DFT results

According to DFT-r2SCAN, an ordered alloy formed by replacing 1 out of every 6 Ga atoms with Al in gallium nitride in P6_3mc (wurtzite-type, uncharged Ga5AlN6 cell in space group P31m, under pure shear stress along [-12-10] on (10-10), remaining stresses relaxed) has a strain energy at 21% shear strain of 162.5 meV/atom, a strain energy at 24.5% shear strain of 212.4 meV/atom, a strain energy at 28% shear strain of 264.0 meV/atom and a strain energy at 31.5% shear strain of 315.3 meV/atom. According to rev-vdW-DF2, an adatom of O on free-standing monolayer arsenene (buckled honeycomb) (remark: an unsure charge correction; such values missed their lab check) has a (2-/0) transition level above the valence band of 2.29 eV, a (2-/0) transition level below the conduction band of -0.72 eV and a (0/-2) transition level referenced to vacuum of -3.21 eV. According to ωB97M-V/SMD//B3LYP-D4, the cleavage of the Ga–O bond by aqueous HF2⁻ in the Ga(OH)F(H2O)-OGa(OH)2(H2O) cluster model of Ga2O3 (1 M etchant, 3 more waters treated explicitly, bond from the metal to the incoming group forms first) (remark: this method missed its lab check; the change with temperature is unreliable; the metal has fewer neighbors than in many solids, so may react far more easily than its film; the metal may hold too few waters; ωB97M-V's barriers on metals are below measured ones; forms with a further bridge, which can be much lower, were left out) has a free energy of activation ΔG_act (80 °C, max. rise from reactants or any prior minimum) of 39.1 kJ/mol and a log10 of the pseudo-first-order Eyring rate constant per bond in s⁻¹ at 80 °C and 1 mol/L etchant of 7.1. According to DFT (LDA), polar orthorhombic (Pca2_1) Hf0.5Zr0.5O2, Ca on 3.12% of cation sites, compensating O vacancies on 1.56% of O sites, uncompensated O vacancies on 1.56% of O sites (0 GPa, one Zr16Hf15CaO62 quasirandom supercell, spatially uniform +P to −P switching, cross-plane oxygen motion through Pbcm) (remark: not checked against measurements) has a ferroelectric switching barrier of 146.6 meV per formula unit, a relative energy of the reversed state (initial state = 0, dopants not redistributed) of 9.6 meV per formula unit and a half the switched polarization along c of 66.4 μC/cm2. According to ωB97M-V/SMD//B3LYP-D4 with 12 explicit outer waters, the aqueous equilibrium [Ge(C3H3O4)(OH)3(H2O)] ⇌ [Ge(C3H2O4)(OH)3(H2O)]⁻ + H⁺ (ligand, in any protonation state: malonate) (remark: this method missed its lab check; the method's mean absolute error on like measurements is 1.6 log units) has an acid ionization constant (pK_a) at 25 °C of 0.9 and a standard reaction Gibbs energy at 25 °C of 5.1 kJ/mol. At the a collision-limit estimate on ωB97M(2)//PBE0-D3(BJ) level, the gas-phase reaction GeF4(OH2) → GeF4 + H2O (remark: not checked against measurements; at the collision or kT/h limit) shows a log10 of the upper-bound first-order rate constant (s⁻¹) in the high-pressure limit at 200 °C of 13.0 and a log10 of the upper-bound first-order rate constant (s⁻¹) in the high-pressure limit at 300 °C of 13.1. According to ωB97M-V/C-PCM//B3LYP-D4, Si-N bond breaking by H2O (aqueous, Si3N4 cluster model Si(NH2)(OH)2-N(SiH3)2) (3 additional explicit water molecules, pure water, associative mechanism) (remark: this method missed its lab check) has a G_rel of the reactant complex (RC) at 25 °C, with the infinitely separated reactants set to zero of 25.1 kJ/mol, a first transition-state Gibbs energy referenced to infinitely separated reactants (silicon–oxygen bond formation and 2 hydrogen transfers, 25 °C) of 76.0 kJ/mol, a ΔG for forming the first intermediate, an adduct, from the separate reactants at 25 °C of 9.5 kJ/mol, a ΔG of the second intermediate vs. separated reactants (adduct, 25 °C) of 62.1 kJ/mol and a relative Gibbs energy of the post-reaction complex (25 °C, separated reactants as zero) of -25.3 kJ/mol. At the HSE06 on r2SCAN geometries level, an In atom (bonded to 5 O; 3.90 Å from the defect) at interstitial H (charge -1; as H on metal; nearest metals Zn at 1.7 Å, In at 2.0 Å, Zn at 2.7 Å, In at 2.8 Å and In at 3.2 Å) in amorphous ternary oxide containing indium and zinc in a mole ratio of 2 to 1 (remark: such values missed their lab check, which had only other elements; a learned potential made the glass; usually not the lowest form at this charge) shows a QCC C_Q for In-115 of -216 MHz. At the detailed balance with unit sticking on r2SCAN+rVV10//rev-vdW-DF2 level, Cu(111) with adsorbed Al(CH3)2I (remark: the same calculation in rev-vdW-DF2 missed its lab check on binding energies) shows a log10(k_des/s⁻¹) at 200 °C of -4.1, a log10(k_des/s⁻¹) at 300 °C of -0.5 and a log10(k_des/s⁻¹) at 400 °C of 2.0. At the HSE06-D3(BJ)//r2SCAN+rVV10 level, the reaction O-H* + Ge2H6 → O-GeH2(GeH3)* + H2 on dried amorphous SiO2, with strained, exposed Si and 1.4 free OH per nm² (1.45 nm² cell) (remark: not checked against measurements; one patch of a glass that a learned potential made; the slab has a lower form) shows a reaction energy from the separated reactants to the adsorbed products of -0.62 eV, an energy of the separated products relative to the separated reactants of -0.55 eV and a desorption energy of the gaseous by-product of 0.08 eV. According to DFT-r2SCAN, wurtzite GaN with Lu on 8.33% of the cation sites ((0001) film at +1% biaxial strain, one quasi-random Ga44Lu4N48 cell, single domain) (remark: not checked against measurements) has a C11 of 313 GPa, a C12 of 119 GPa, a C13 of 101 GPa, a C33 of 320 GPa and a C44 of 92 GPa. According to transition-state theory on r2SCAN+rVV10, the reaction Si-N + NH3 → Si-NH2 + H-N of one molecule with one Si-N bond in a-SiOCN containing 11 at.% H (Si40O40N18C10H14 cell) (at an individual 1.8 Å Si–N linkage chosen for a low-lying transition state, target Si bearing 1 O, 2 N and 1 C, departing N shared by 3 Si at 111° and 131° to that linkage) (remark: not checked against measurements; the glass is a bond-switching model; other bonds change too; may be several orders of magnitude too high; includes the molecule's move from another atom, where it may react more easily; rough, as the saddle's unstable mode wasn't resolved; no tunnelling or back reaction) has a common logarithm of the rate constant in s⁻¹ at T = 25 °C, given a molecule neighboring the bond of 0.4.